Simulation summary

Within DFT (r2SCAN), one extra Ga atom in hexagonal tantalum disilicide in P6_222 (having taken the site of one Si, which it pushed off) is found to have a Ga magnetic moment of 0 μB, a trace of the relaxation volume tensor of 20.3 Å3, a d_min(Ga-Si) of 2.24 Å and a d_min(Ga-Ta) of 2.52 Å.